Relaxed structures from a DFT study of interstitial H near the interface of ZrO2/SiO2 on Si(001)

They can include metastable forms and reference structures, such as a clean host or a free molecule. Learned potentials proposed many of the starting structures, and made any amorphous part.

A periodic cell (H9O260Si244Zr66, charge +1), relaxed in HSE06:
579
Lattice="10.8885 10.8885 0 -10.8885 10.8885 0 1.0815 -0.3679 38.1182" pbc="T T T"
O -2.556 8.095 0.228
O -8.007 13.592 0.151
O 2.867 13.598 0.164
O -2.554 18.98 0.222
Si -1.415 9.248 0.297
Si -6.83 14.714 0.305
Si 4.044 14.722 0.304
Si -1.417 20.139 0.29
Si 1.617 1.714 0.437
Si 2.019 7.042 0.392
Si 1.614 12.596 0.441
Si 2.017 17.928 0.398
Si -3.676 6.957 0.526
Si -6.771 9.372 0.459
Si 4.118 9.375 0.455
Si -3.679 17.85 0.526
Si -1.7 3.558 0.643
Si 7.517 12.667 0.599
Si -3.358 12.67 0.684
Si -1.696 14.445 0.673
Si 0.258 8.132 1.575
Si -8.048 10.928 1.65
Si 0.255 19.024 1.571
Si 3.042 5.443 1.728
Si 2.842 10.927 1.651
Si 8.49 10.888 1.74
Si -5.21 13.658 1.715
Si 5.682 13.654 1.682
Si 3.039 16.332 1.737
Si -2.567 5.37 1.828
Si -5.241 8.177 1.779
Si 5.646 8.181 1.778
Si -2.381 10.873 1.777
Si -2.571 16.267 1.835
Si 0.118 2.746 1.871
Si 0.126 13.629 1.886
Si -1.091 6.779 3.023
Si -9.352 9.521 3.026
Si 1.539 9.521 3.028
Si -6.613 12.251 3.018
Si 4.283 12.255 3.007
Si -1.09 17.673 3.025
Si 1.574 4.143 3.087
Si 4.351 6.783 3.148
Si -3.846 9.549 3.09
Si 7.044 9.559 3.077
Si 1.576 15.033 3.095
Si -1.092 1.278 3.211
Si -3.956 4.093 3.183
Si -6.538 6.784 3.152
Si -1.08 12.166 3.234
Si -3.952 14.992 3.199
Si -2.471 8.145 4.405
Si -7.967 8.177 4.41
Si 2.922 8.175 4.41
Si -5.249 10.901 4.419
Si 5.64 10.905 4.412
Si -7.954 13.617 4.409
Si 2.941 13.616 4.407
Si -2.473 19.043 4.4
Si -2.528 2.695 4.458
Si 0.226 5.474 4.463
Si -10.624 10.824 4.521
Si 0.275 10.819 4.534
Si -2.526 13.584 4.467
Si 0.224 16.364 4.465
Si -5.236 5.452 4.562
Si -5.24 16.348 4.57
Si -1.146 4.079 5.795
Si 4.259 4.07 5.833
Si -3.823 6.819 5.833
Si 1.577 6.832 5.805
Si -6.596 9.529 5.79
Si -1.142 9.483 5.827
Si 4.295 9.531 5.786
Si -9.277 12.249 5.816
Si -3.897 12.241 5.809
Si 1.621 12.249 5.819
Si 6.993 12.242 5.805
Si -1.145 14.97 5.801
Si 4.262 14.958 5.832
Si -3.823 17.716 5.833
Si 1.577 17.722 5.806
Si -1.143 20.376 5.823
Si -2.516 10.874 7.142
Si 8.372 10.876 7.141
Si 0.22 2.718 7.159
Si -2.486 5.435 7.191
Si 2.917 5.462 7.164
Si 0.217 8.145 7.194
Si -5.219 8.179 7.165
Si 5.67 8.183 7.166
Si -7.93 10.895 7.188
Si 2.964 10.894 7.19
Si -5.243 13.607 7.168
Si 0.224 13.606 7.16
Si 5.648 13.607 7.167
Si -2.487 16.327 7.191
Si 2.919 16.351 7.162
Si 0.216 19.036 7.192
Si -1.166 1.353 8.503
Si -3.88 4.071 8.526
Si 1.567 4.106 8.518
Si -6.587 6.8 8.519
Si 4.302 6.801 8.518
Si -9.31 9.52 8.526
Si -3.854 9.537 8.529
Si 1.58 9.519 8.526
Si 7.035 9.54 8.53
Si -1.164 12.241 8.502
Si -3.881 14.962 8.525
Si 1.569 14.995 8.517
Si -1.137 6.796 8.565
Si -6.568 12.257 8.552
Si 4.324 12.257 8.553
Si -1.137 17.687 8.564
Si 2.959 2.775 9.865
Si -5.233 5.437 9.889
Si 0.217 5.433 9.915
Si 5.655 5.438 9.889
Si -7.929 8.173 9.887
Si -2.515 8.168 9.906
Si 2.96 8.173 9.888
Si 8.374 8.169 9.906
Si -5.187 10.903 9.898
Si 0.177 10.86 9.855
Si 5.703 10.904 9.9
Si 11.064 10.86 9.856
Si -2.533 13.588 9.882
Si 8.356 13.587 9.885
Si 2.961 13.664 9.865
Si 0.218 16.322 9.914
Si 1.566 1.372 11.101
Si 1.568 12.26 11.1
Si -1.197 4.078 11.226
Si -3.895 6.808 11.248
Si 1.592 6.813 11.247
Si 6.994 6.809 11.246
Si -6.526 9.526 11.228
Si 4.363 9.526 11.227
Si -1.197 14.967 11.224
Si 1.592 17.702 11.247
Si 4.322 4.098 11.299
Si -1.176 9.531 11.291
Si 9.712 9.532 11.293
Si -3.855 12.239 11.315
Si 7.034 12.24 11.318
Si 4.322 14.987 11.299
Si -7.914 10.968 12.43
Si 2.975 10.968 12.429
Si 0.179 2.647 12.463
Si 0.179 13.535 12.461
Si -2.544 5.458 12.603
Si 2.972 5.51 12.635
Si 0.226 8.167 12.606
Si -2.545 16.347 12.601
Si 2.972 16.399 12.636
Si 0.225 19.055 12.606
Si -5.2 8.172 12.664
Si 5.688 8.172 12.663
Si -2.552 10.843 12.726
Si 8.337 10.843 12.728
Si -5.206 13.612 12.686
Si 5.683 13.613 12.688
Si 1.535 4.038 13.736
Si 1.535 14.926 13.735
Si -9.216 9.6 13.77
Si 1.673 9.6 13.769
Si -1.154 6.814 13.96
Si -6.606 12.199 13.957
Si -1.099 12.207 13.956
Si 4.282 12.199 13.958
Si 9.789 12.207 13.959
Si -1.155 17.702 13.959
Si -6.63 6.916 14.082
Si 4.258 6.916 14.08
Si -3.872 15.008 14.052
Si 7.017 15.008 14.054
Si -3.878 9.473 14.18
Si 7.009 9.473 14.18
Si 2.624 2.516 15.098
Si 0.048 5.176 15.094
Si 2.624 13.405 15.098
Si 0.046 16.063 15.091
Si 0.567 0.182 15.187
Si -2.16 2.966 15.22
Si -7.604 8.775 15.245
Si 3.284 8.773 15.244
Si 0.568 11.071 15.187
Si -2.162 13.853 15.218
Si -5.026 5.763 15.35
Si 5.861 5.763 15.348
Si -5.785 10.399 15.256
Si 5.102 10.398 15.257
Si -2.641 7.843 15.5
Si 8.246 7.843 15.5
O 1.568 1.391 15.631
O 1.568 12.28 15.631
O -1.044 4.081 15.698
O -1.046 14.968 15.696
O -3.819 6.761 15.801
O 7.07 6.76 15.801
H 0.83 5.798 16.184
H 0.828 16.686 16.181
O 3.041 3.328 16.443
O 3.043 14.217 16.443
O 0.324 10.249 16.588
O -2.718 13.095 16.556
O 8.171 13.098 16.558
O 0.324 21.138 16.589
O 2.502 8.656 16.715
H -5.505 10.825 16.658
H 5.382 10.824 16.658
O 2.504 19.549 16.717
O 5.136 5.396 16.761
O 5.141 16.283 16.764
O -1.976 8.102 16.991
O -1.977 18.992 16.99
Si 1.297 9.368 17.558
Si 1.297 20.257 17.559
Si 2.582 3.396 17.989
O -0.846 5.94 18.045
Si 2.583 14.286 17.989
O -4.413 14.436 17.969
O 6.474 14.431 17.978
O -0.849 16.828 18.039
O 1.069 4.008 18.126
Si -3.02 13.62 18.053
Si 7.87 13.619 18.056
O 1.069 14.897 18.123
Si 5.314 4.65 18.17
Si -1.093 7.529 18.236
Si 5.317 15.538 18.174
Si -1.093 18.417 18.233
O 0.345 8.264 18.257
O 0.346 19.15 18.254
O -1.663 3.504 18.535
O -1.663 14.39 18.532
O -8.244 12.806 18.612
O 2.645 12.808 18.613
O 3.824 4.213 18.666
Si -0.386 4.519 18.687
O -8.918 10.271 18.724
O 1.976 10.271 18.719
O 3.825 15.103 18.668
Si -0.387 15.407 18.68
O -3.393 12.408 19.029
O 7.503 12.403 19.031
O -4.958 5.577 19.355
O 5.926 5.577 19.352
Si -8.839 11.656 19.554
Si 2.053 11.655 19.552
O -1.855 7.775 19.678
O -1.853 18.664 19.677
O 0.547 1.253 19.949
O 0.548 12.137 19.946
O -4.246 10.119 20.047
O 6.644 10.12 20.052
O -0.178 4.749 20.267
Si -3.358 11.464 20.322
Si 7.532 11.465 20.328
O -0.181 15.639 20.261
O -1.776 11.142 20.548
O 9.113 11.146 20.561
Si -4.522 5.21 20.871
O -7.963 11.493 20.902
O 2.927 11.492 20.901
Si -4.531 16.099 20.868
Si -0.498 1.035 21.136
Si -0.5 11.919 21.128
O -3.075 4.572 21.164
O -3.083 15.461 21.159
Si -1.692 8.012 21.277
Si -1.692 18.9 21.276
Zr -4.916 8.825 21.356
Zr 5.967 8.826 21.359
O -5.619 15.063 21.512
O 5.278 15.063 21.515
O -4.547 6.675 21.582
O 6.334 6.675 21.579
O -0.528 8.969 21.681
O -3.832 12.134 21.709
O 7.053 12.136 21.711
O -0.53 19.859 21.683
O 3.247 5.784 21.767
O 3.252 16.671 21.764
Zr -1.174 4.484 21.88
Zr -1.181 15.369 21.869
O -0.857 2.423 21.962
O -6.754 8.257 21.992
O 4.128 8.257 21.986
O -0.861 13.307 21.951
O -1.57 6.608 22.136
O -3.047 8.584 22.076
O 7.84 8.58 22.072
O -1.569 17.494 22.132
O 2.837 3.177 22.235
O 2.845 14.066 22.232
Si 3.883 4.388 22.276
O 1.538 7.701 22.265
Si 3.891 15.277 22.276
O 1.544 18.592 22.26
O 0.18 0.303 22.418
O 0.172 11.188 22.415
Si 3.008 7.204 22.48
Si 3.012 18.091 22.479
O -5.497 10.29 22.659
O 5.385 10.292 22.661
Zr -7.768 11.943 22.811
Zr 3.123 11.942 22.809
O 0.384 4.821 23.238
Zr 0.686 9.246 23.214
O 0.382 15.705 23.222
Zr 0.689 20.138 23.212
Zr -3.32 6.649 23.4
O -8.301 9.987 23.372
O 2.583 9.986 23.371
Zr -3.324 17.536 23.392
Zr -4.318 11.771 23.6
Zr 6.572 11.769 23.604
O -6.026 12.835 23.667
O 4.861 12.831 23.669
O 1.601 1.841 23.827
O 1.597 12.731 23.815
O 3.849 4.605 23.933
O -4.429 5.038 23.948
O 3.854 15.494 23.931
O -4.433 15.922 23.941
Zr -0.459 1.564 24.045
O -2.042 4.898 24.028
Zr -0.462 12.456 24.032
O -2.046 15.785 24.018
O 3.334 7.223 24.148
O 5.873 7.631 24.145
O -2.483 12.913 24.092
O 8.407 12.906 24.098
O 3.336 18.106 24.146
O -5.012 7.628 24.152
Zr -6.453 9.218 24.225
Zr 4.43 9.225 24.23
Zr 1.845 14.742 24.236
Zr 1.842 3.851 24.252
Zr -0.475 6.051 24.827
O 0.564 7.862 24.788
O 10.637 10.644 24.846
O -0.254 10.653 24.848
Zr -0.471 16.944 24.8
O 0.567 18.75 24.78
O -2.179 7.463 24.875
O -2.179 18.359 24.857
O -4.655 10.179 24.984
O 6.217 10.182 24.988
Zr 5.019 5.95 25.093
Zr -3.38 14.532 25.136
Zr 7.506 14.53 25.142
Zr 5.023 16.837 25.105
O -7.172 11.216 25.21
O 3.696 11.22 25.213
O 0.103 13.981 25.344
O 0.106 3.089 25.357
O 1.364 16.389 25.542
O 1.366 5.504 25.561
O -4.322 12.597 25.618
O 6.564 12.597 25.618
Zr -6.363 13.1 25.811
Zr 4.523 13.099 25.812
O 2.707 3.04 25.995
O 2.701 13.934 25.985
Zr 2.132 7.334 26.138
O -7.186 8.772 26.134
O 3.699 8.782 26.146
O -5.302 14.924 26.063
O 5.583 14.921 26.064
Zr 2.131 18.215 26.133
O 6.695 6.296 26.441
O -4.201 6.3 26.464
O 3.748 6.044 26.639
O -2.286 9.787 26.633
O 8.596 9.795 26.617
O 3.74 16.925 26.641
O -1.114 6.031 26.712
O -1.112 16.914 26.683
Zr -2.593 7.601 26.881
Zr 8.295 7.616 26.86
Zr -0.366 10.442 26.906
Zr 10.519 10.436 26.91
Zr -4.078 10.679 26.853
Zr 6.802 10.679 26.861
O 1.472 0.798 27.004
O -2.904 3.774 27.043
O 1.278 9.154 27.019
Zr -7.861 10.475 27.03
Zr 3.028 10.485 27.046
O 1.47 11.699 27.025
O -2.904 14.642 27.048
O 1.289 20.035 27.011
O -0.955 1.477 27.172
O -0.956 12.376 27.162
Zr 0.934 13.641 27.23
Zr 0.934 2.742 27.253
O -6.176 11.806 27.473
O 4.709 11.81 27.467
O -4.405 8.87 27.702
O 6.498 8.854 27.692
Zr -4.392 4.934 28.021
Zr -4.395 15.833 27.998
O -0.915 7.967 28.145
O -0.905 18.864 28.101
O 1.894 6.899 28.196
O 1.867 17.754 28.185
O -0.5 3.946 28.329
O -3.628 12.061 28.305
O 7.258 12.053 28.299
O -0.505 14.835 28.329
O 2.25 3.783 28.446
Zr -1.992 13.394 28.526
Zr 8.887 13.398 28.539
O 2.242 14.642 28.454
Zr 3.352 5.496 28.637
O -5.963 14.57 28.615
O 4.905 14.591 28.608
Zr 3.349 16.359 28.637
O -2.865 6.205 28.681
O -2.853 17.095 28.654
Zr -0.917 16.804 28.828
Zr -0.933 5.892 28.879
O -5.7 6.418 28.991
O 5.206 6.413 28.982
O -8.082 9.683 29.019
O 2.773 9.711 29.047
O 10.624 10.349 29.015
O -0.282 10.372 29.018
Zr 0.815 8.541 29.134
Zr 0.836 19.426 29.123
Zr -5.308 12.762 29.329
Zr 5.598 12.794 29.34
O 0.883 1.897 29.525
Zr -5.117 8.347 29.538
Zr 5.79 8.344 29.537
O 0.828 12.796 29.57
O -3.568 14.421 29.563
O 7.294 14.362 29.56
O -5.49 10.518 29.819
O 5.412 10.508 29.796
O -7.17 12.415 30.049
O 3.716 12.417 30.027
O 0.134 17.868 30.247
Zr 2.329 2.984 30.345
O 0.161 6.966 30.262
O 9.236 12.752 30.429
Zr 2.327 13.86 30.367
O 2.865 5.12 30.52
O -1.73 12.757 30.477
O 2.842 15.989 30.519
O 7.389 8.227 30.552
O -3.511 8.263 30.556
Zr -7.292 10.367 30.683
Zr 3.631 10.382 30.681
Zr 10.875 11.384 30.746
Zr -0.011 11.387 30.751
O -1.338 4.635 30.943
O -1.337 15.522 30.969
O 0.929 20.262 31.04
O -6.443 8.508 31.081
O 4.453 8.502 31.072
O 0.85 9.388 31.059
O -5.001 13.361 31.432
O 5.85 13.378 31.413
Zr -2.957 14.224 31.475
Zr 7.917 14.136 31.568
O 1.931 0.869 31.772
O 1.938 11.759 31.77
O 1.07 3.692 31.851
O 1.065 14.569 31.884
Si -3.178 8.393 32.123
Si 7.716 8.433 32.119
O 3.532 3.422 32.218
Si -0.302 4.494 32.16
O 3.529 14.29 32.217
Si -0.298 15.38 32.193
O -3.815 4.934 32.273
Zr 0.278 7.883 32.333
O -3.812 15.834 32.274
Zr 0.274 18.784 32.322
O 2.422 7.229 32.431
O -1.713 7.854 32.374
O 9.876 10.978 32.448
O 2.423 18.1 32.427
O -1.712 18.767 32.381
O 7.457 9.975 32.499
O -0.998 11.078 32.525
Zr 2.515 5.203 32.638
O -3.393 9.941 32.562
Si -6.079 13.478 32.652
Si 4.833 13.485 32.683
Zr 2.531 16.074 32.652
O 0.354 5.825 32.785
O 7.832 12.612 32.813
O 0.344 16.721 32.795
O -4.366 7.585 32.947
O -7.711 9.841 32.88
O 3.186 9.848 32.867
O -3.11 12.566 32.943
O 6.532 7.607 32.952
O -6.655 12.001 33.016
O 4.242 12.008 33.037
Si 8.414 11.147 33.111
O 4.76 5.961 33.166
Zr -6.826 7.966 33.159
Zr 4.076 7.981 33.154
Si -2.42 11.047 33.215
Si -8.171 11.365 33.155
Si 2.73 11.374 33.157
O 4.744 16.841 33.162
O -1.079 3.598 33.294
Si -4.5 5.937 33.3
Si 6.398 5.97 33.3
O -1.098 14.471 33.312
H -3.823 12.783 33.563
O -5.387 14.09 34.008
O 5.431 14.181 34.031
O 0.264 8.731 34.127
O 0.298 19.596 34.129
O 1.924 0.795 34.486
O 1.922 11.677 34.486
O 2.449 5.229 34.595
O 2.433 16.108 34.605
O -3.688 5.836 34.708
O 8.278 10.961 34.731
O -3.679 16.717 34.702
O -2.591 10.914 34.82
Si -0.873 3.439 34.948
O 3.421 7.635 34.999
Si -0.87 14.313 34.967
O 3.411 18.512 35.006
O 0.657 2.894 35.297
O 0.648 13.765 35.31
O -1.631 7.455 35.448
O -1.621 18.331 35.442
O 3.525 2.505 35.5
O -1.247 4.905 35.505
O -2.05 13.34 35.474
O 3.505 13.397 35.524
O 8.833 13.38 35.461
O -1.262 15.769 35.527
Si 1.978 1.943 35.639
Si 2.451 6.472 35.63
Si -0.143 8.137 35.569
Si 1.98 12.817 35.649
Si -5.744 13.632 35.565
Si 5.129 13.665 35.565
Si 2.444 17.35 35.642
Si -0.134 19.018 35.567
Si -2.399 6.049 35.688
O -4.619 12.421 35.678
O 6.229 12.456 35.7
Si -2.397 16.936 35.693
Si 7.839 12.128 35.759
O 0.944 6.993 35.898
Si -3.014 12.092 35.855
O 0.939 17.868 35.924
O -0.085 9.207 36.815
O -5.405 14.625 36.806
O 5.446 14.663 36.815
O -0.083 20.094 36.809
O 1.91 1.24 37.092
O 2.875 5.906 37.09
O 1.897 12.111 37.102
O 2.877 16.786 37.099
O -3.024 5.992 37.181
O -3.033 16.884 37.181
O -2.72 11.652 37.346
O 8.166 11.669 37.26
H -0.147 3.614 37.428
H -5.043 9.578 37.364
H 5.847 9.582 37.364
H -0.17 14.467 37.439
O -6.772 7.876 38.093
O 4.118 7.877 38.088
